{"formula": "tetragonal Co3Ge2", "sg": "P4/mmm, No. 123", "xc": "r²SCAN", "crystal density [g/cc]": 8.961, "mean NN distance [angstrom]": 2.483, "lattice constant a [angstrom]": 2.897, "cell parameter along the c axis [angstrom]": 14.23, "⟨dNN⟩ (Ge site, 8-fold coordination) [angstrom]": 2.501}